According to r2SCAN with HSE06 band edges, a V_Zr center in Sr2Zr3O8 [No. 12] (4h site at (0, 0.26, 0.5)) has an unpaired electron number in the q = +4 state of 2.
At the r2SCAN + spin-orbit coupling level, La2FeN3 [No. 15] shows a Fe orbital moment for magnetization along the b axis of 0.025 Bohr magnetons and a Fe orbital magnetic moment (spin quantization axis along [1 0 −2]) of 0.020 Bohr magnetons.
According to DFT-r2SCAN, Sc2Pd5Au [No. 55] has a Vzz at the Au nucleus of -15.7 ×10²¹ V/m², a gold electric field gradient (EFG) asymmetry parameter of 0.02, an absolute value of the nuclear quadrupole coupling constant of gold of 207 MHz and a position of the highest-frequency peak in the gold NQR spectrum of 104 MHz.
According to r2SCAN + spin-orbit coupling, Sc4Co2NiIr [No. 166] has a magnetocrystalline anisotropy constant of 1.60 MJ/m³ and an E_MCA of 0.43 meV per magnetic atom.
According to r2SCAN + spin-orbit coupling, n-type carriers in YAgO2 [No. 194] has a maximum PF/τ at 900 K of 18 ×10¹⁰ W/(m K² s).
According to r2SCAN with HSE06 band edges, Si on Mg's site in Ba4MgSi2N6 [Fddd] (in the growth that favours it most) (remark: further charges may be stable) has a formation energy at the VBM for charge state +2 of -0.64 eV.
At the DFT-r2SCAN level, Mg14CoSb [No. 187] shows an absolute value of the nuclear quadrupole coupling constant of antimony of 89.9 MHz and a position of the highest-frequency peak in the antimony NQR spectrum of 27.0 MHz.
At the HSE06 + spin-orbit coupling level, Ge4Se3S [No. 2] shows an undoped Seebeck coefficient at 600 K in the density-of-states scattering model of -574 μV/K.
According to DFT-r2SCAN, 197Au Mössbauer spectroscopy of Pt3Au2In8 [No. 65] has a quadrupolar splitting for Au of 0.74 mm/s, a Vzz at the Au nucleus of 6.96 ×10²¹ V/m² and a gold electric field gradient (EFG) asymmetry parameter of 0.09.
According to DFT-r2SCAN, CeYCu2O2Se2 [P4mm] has a cohesive energy Ec of 5.49 eV/atom and a D_calc of 6.65 g cm⁻³.
According to DFT-HSE06, a Si_Ga center in gallium nitride (remark: further charges may be stable) has a (+/0) charge transition level above the VBM of 3.17 eV. In experiments on GaN (P63mc), the defect level below the conduction band is 0.37 eV (for Si, deep trap associated with Si, not the shallow donor).
According to DFT-r2SCAN, Sr3Ir2Ge4 [C2/m] has a Vzz at the Ir nucleus of -23.2 ×10²¹ V/m², an iridium electric field gradient (EFG) asymmetry parameter of 0.48, an absolute value of the nuclear quadrupole coupling constant of iridium of 458 MHz and a position of the highest-frequency peak in the iridium NQR spectrum of 238 MHz.
At the r2SCAN+rVV10 level, K2NaNpSe4 [No. 10] shows an E_above_hull of 72 meV per atom.
At the r2SCAN + spin-orbit coupling level, CaMgCo2Ge2 [P-3m1] shows a Co orbital moment for magnetization along [−0.12 −0.23 1] of 0.065 Bohr magnetons.
At the DFT-r2SCAN level, cesium nickel ferrocyanide [No. 225] (temp. 300 K) shows a phonon thermal conductivity (κph) of 2.2 W/(m K), a lattice thermal conductivity κ_pure of isotopically pure material of 2.2 W/(m K), a lattice thermal conductivity at a grain size of 100 nm of 2.1 W/(m K), a phononic thermal diffusivity of 1.3 mm²/s and an anharmonic linewidth/frequency (heat-capacity-weighted, %) of 2.9.
At the r2SCAN+rVV10 level, Pm-3m TiIr3(111) on Pn-3m SiC2N4(111) (remark: this method failed a lab check: work of separation) shows a work per unit area to separate the interface into two free surfaces of 1.10 J/m2.
At the DFT-r2SCAN level, CdAsP [No. 24] shows a square root of the per-axis mean-square displacement (MSD) of Cd at 298 K of 0.124 Å, a square root of the per-axis mean-square displacement (MSD) of As at 298 K of 0.094 Å and a square root of the per-axis mean-square displacement (MSD) of P at 298 K of 0.095 Å.
According to r2SCAN+rVV10, AgReCl6 [No. 12] has a magnitude of the Re spin magnetic moment with spin-orbit coupling of 1.16 Bohr magnetons.
According to DFT-r2SCAN, PtAu2Sn4 [No. 12] has a Vzz at the Pt nucleus of -3.25 ×10²¹ V/m², a platinum electric field gradient (EFG) asymmetry parameter of 0.09, a Vzz at the Au nucleus of -11.3 ×10²¹ V/m², a gold electric field gradient (EFG) asymmetry parameter of 0.31, an absolute value of the nuclear quadrupole coupling constant of gold of 149 MHz and a position of the highest-frequency peak in the gold NQR spectrum of 75.9 MHz.
According to DFT-r2SCAN, the 193Ir Mössbauer spectrum of LaIrGe [P213] has a quadrupolar splitting for Ir of 4.74 mm/s, a Vzz at the Ir nucleus of 30.7 ×10²¹ V/m² and an iridium electric field gradient (EFG) asymmetry parameter of 0.00.
At the r2SCAN shifted to the HSE06 gap level, K2CrHf2S6 [No. 12] shows a direct contribution to the absorption coefficient at 589 nm of 11 per μm.
According to r2SCAN + spin-orbit coupling, Cr3SeI4Cl3 [No. 156] has an orbital moment per Se atom (M ∥ c) of 0.010 Bohr magnetons and a m_orb(Se) for M ∥ a of 0.011 Bohr magnetons.
At the HSE06 + spin-orbit coupling level, valence-band holes in Rh2O3(II)-type gallium oxide shows a thermoelectric power (TEP) at 600 K with doping of 1e+18 per cubic centimetre of 881 μV/K, a thermoelectric power (TEP) at 600 K with doping of 1e+19 per cubic centimetre of 683 μV/K, a thermoelectric power (TEP) at 600 K with doping of 1e+20 per cubic centimetre of 484 μV/K and a thermoelectric power (TEP) at 600 K with doping of 1e+21 per cubic centimetre of 288 μV/K.
At the r2SCAN + spin-orbit coupling level, FeNiSi [No. 189] shows an orbital moment per Fe atom (M ∥ c) of 0.048 Bohr magnetons and a m_orb(Fe) for M ∥ a of 0.051 Bohr magnetons.